Computed values

Q: What does r²SCAN+rVV10 give for Br₂ on a Si(100)-(2×1) slab whose dimer atoms each carry one H (coverage 0.85 × 10¹⁴ cm⁻², molecular state) (remark: at best metastable, as a reacted form is lower in r2SCAN+rVV10)?
A: The shortest bond from adsorbate Br to surface H is 2.09 Å and the largest change in Br-Br bond length on adsorption is 0.070 Å.